compound, symmetry, system, functional, remark, "energy of the true interstitial relative to the lowest-energy configuration, in which it occupies a host site [eV]"
ZrB2, P6/mmm, interstitial silver (Ag_i) diffusion, DFT-r2SCAN, not checked against measurements, 3.77